At the DFT-r2SCAN level, intermetallic Ce7Ga (Fm-3m, cubic) (remark: the magnetic order is undecided) shows a magnetic moment per atom of 0.00 μ_B/atom.
At the DFT-r2SCAN level, AgAlSnS4 (silver aluminum tin sulfide) (P4_122, tetragonal) shows a magnetic moment per atom of 0.00 μ_B/atom.
According to DFT-r2SCAN, Ta5Au (Cmmm) has a magnetic moment per atom of 0.00 μ_B/atom.
According to DFT-PBEsol, ZrFeP (zirconium iron phosphide) (Pnma, orthorhombic) has a magnetic moment per atom of 0.00 μ_B/atom.